crystal & space group & method & volume per atom [Å^3/atom] \\
\hline
sodium indium gallium bromide (NaIn$_2$GaBr$_4$) & P2/m, no. 10 & LDA & 28.9 \\
YScZn$_6$ intermetallic & P4/mmm, no. 123 & MS0 & 16.4 \\
AgCuTlInTe$_4$ & I$\bar{4}$, no. 82 & PET-OMat-S (machine-learned potential) & 33.7 \\
TaWIr$_6$ intermetallic & P4/mmm, no. 123 & mBEEF & 14.1 \\